DFT results

a substrate-free Hf0.5Zr0.5O2 film with a thickness of 6 cation layers, cut parallel to the (010) plane of the polar Pca21 crystal (polar axis: c, ordering: alternate Hf/Zr planes, surface substitution: O → NH, count on each face: 1 per 27 Å² cell) was studied in LDA on r2SCAN+rVV10 geometries (remark: not checked against measurements; sensitive to the arrangement of H), where its absolute vacuum-level difference between the two surfaces equals 0.02 eV. a freestanding (100)-oriented antipolar Pbca ZrO2 thin film with a thickness of 6 cation layers (indices for (a, b, c) = (10.1, 5.3, 5.1) Å, 1 H2O(ads) per 27 Å² on each side) was studied in LDA on r2SCAN+rVV10 geometries (remark: not checked against measurements; sensitive to the arrangement of H), where its absolute vacuum-level difference between the two surfaces equals 0.00 eV. Within PBEsol on r2SCAN+rVV10 geometries, a substrate-free HfO2 film with a thickness of 8 cation layers, cut parallel to the (110) plane of the polar Pca21 crystal (polar axis: c, adsorbed HF: 3 per face, cell area: 36 Å²) (remark: not checked against measurements; sensitive to the arrangement of H) is found to have an absolute vacuum-level difference between the two surfaces of 0.00 eV.